Crystal; System; Functional; Remark; Ga 1s binding energy shift in the initial-state approximation, relative to the Ga mean in the pristine film [eV]; Initial-state contribution to the Ga 1s binding energy shift, referenced to the same atom with no defect present [eV]
low-density amorphous structure of InGaZnO4 at 5.53 grams per cubic centimetre; "Ga atom (bonded to 4 O; 3.87 Å from the defect) at interstitial H (charge -1; as H on metal; nearest metals Ga at 1.6 Å, In at 2.5 Å, In at 2.5 Å, Zn at 2.6 Å and Ga at 2.6 Å)"; r2SCAN; "not checked against measurements; a learned potential made the glass; usually not the lowest form at this charge; without the cell's charged background, about 0.2 eV higher per unit of positive charge; with the core hole its sign may differ"; 0.17; -0.21
amorphous gallium-zinc oxide (1:5 Ga:Zn); "Ga atom (bonded to 4 O; 2.66 Å from the defect) at an O vacancy (charge +2; the missing O was bonded to 1 Ga and 3 Zn; nearest metals Zn at 2.3 Å, Zn at 2.4 Å, Ga at 2.7 Å, Zn at 2.7 Å and Zn at 3.2 Å)"; r2SCAN; "not checked against measurements; a learned potential made the glass; without the cell's charged background, about 0.2 eV higher per unit of positive charge; with the core hole its sign may differ"; 0.30; 0.27